Calculated properties

With PET-OMat-S (machine-learned potential), we obtain for the (001) surface of Ru (space group Fm-3m) (21.0 Å film) a surface energy per unit area of 2.95 J/m^2.
Calculations on the (11-20) Al2AsGaP2 surface (space group P3m1, No. 156) (3.9 Å thick film) with SCAN (remark: doubtful: it includes the strain energy of another functional's geometry) yield a surface energy per unit area of 0.75 J/m^2.
With PET-OMAD-S (machine-learned potential), we obtain for the (001) Ge5SiTa3 surface (space group C2, No. 5) (13.5 Å thick film) a surface energy per unit area of 1.68 J/m^2.
Calculations on the (11-20) surface of CdZnS2 (space group P3m1) (7.9 Å film) with PBE+D4 (remark: doubtful: it includes the strain energy of another functional's geometry) yield a surface energy per unit area of 0.50 J/m^2.
With r2SCAN, we obtain for the (110) surface of HfTiNi2Sn2 (space group Pmn21) (7.6 Å film) a surface energy per unit area of 2.21 J/m^2.
Calculations on the (110) CCr2NNb2 surface (space group P4mm, No. 99) (8.6 Å thick film) with PBEsol yield a surface energy per unit area of 2.15 J/m^2.
Calculations on the (110) intermetallic PdNiAu2 surface (space group P4/mmm, No. 123) (8.3 Å thick film) with PBE yield a surface energy per unit area of 1.24 J/m^2.
With PBEsol, we obtain for a (110)-oriented surface of PdNiSi2 (palladium nickel silicide) (space group Pmm2, No. 25) (6.8 Å thick film) a surface energy per unit area of 1.07 J/m^2.
With PBE+D3(BJ), we obtain for the (11-20) Cd2SSe surface (space group R3m, No. 160) (6.3 Å thick film) (remark: doubtful: it includes the strain energy of another functional's geometry) a surface energy per unit area of 0.60 J/m^2.
With SevenNet-0 (machine-learned potential), we obtain for the (001) rutile F2Mg surface (space group P42/mnm, No. 136) (9.3 Å thick film) a surface energy per unit area of 0.96 J/m^2.
Calculations on the (110) chalcopyrite AsGa2P surface (17.7 Å thick film) with PBE+D3 (remark: doubtful: it includes the strain energy of another functional's geometry) yield a surface energy per unit area of 0.88 J/m^2.
Calculations on the (0001) 4H-Ag surface (space group P63/mmc, No. 194) (16.5 Å thick film) with PBEsol yield a surface energy per unit area of 0.99 J/m^2. In experiments on Ag (Fm-3m), the mean surface energy is 1.14 J/m² (crystal-vapour).